First-principles data

Cs4 Ge1 S6 Si1 (space group Cm)
functional: HSE06 hybrid DFT
remark: without LO-TO splitting
highest phonon wavenumber at q = 0 (without LO–TO splitting): 584 cm⁻¹

Co4 Ge3 Ti1 (space group I4/mmm)
functional: DFT (PBEsol)
D(E) averaged from about 0.2 eV below to about 0.2 eV above E_F: 0.908 states/eV per atom
spin polarization around the Fermi energy: -47.66 %
polycrystalline shear modulus in the Voigt-Reuss-Hill approximation: 30.59 GPa
polycrystalline Young's modulus (Hill): 86.89 GPa
c11: 265.6 GPa
c12: 118.2 GPa

Ag1 Cs1 Mg1 Te2 (space group I-4m2)
functional: DFT (PBEsol)
wavenumber of the lowest-lying optical phonon at the Brillouin zone centre (negative if imaginary): 44.70 cm⁻¹
one-third of the trace of the high-frequency dielectric tensor: 6.396
static refractive index n(0) averaged over directions: 2.529

Au2 Cu1 Mo1 (space group P4mm)
functional: MS-PBEl
remark: doubtful
mean Fermi speed: 4.036 10⁵ m/s

ZrSc2Pt3Pd3In3 (space group Imm2)
functional: r2SCAN+D3(BJ)
D(E) averaged from about 0.4 eV below to about 0.4 eV above E_F: 0.480 states/eV per atom

Ag1 Pt2 Zn1 (space group P4/mmm)
functional: rMS-RPBEl
D(E) averaged from about 0.2 eV below to about 0.2 eV above E_F: 0.332 states/eV per atom

Ba5 O15 Ta4 (space group P-3m1), -0.8% strain applied along the [1-100] axis
functional: HSE06 hybrid DFT
wavenumber of the lowest-lying optical phonon at the Brillouin zone centre (negative if imaginary): 60.88 cm⁻¹

Cs1 Li1 S1 (space group R-3m)
functional: DFT (PBEsol)
calculated minimum direct band gap: 1.296 eV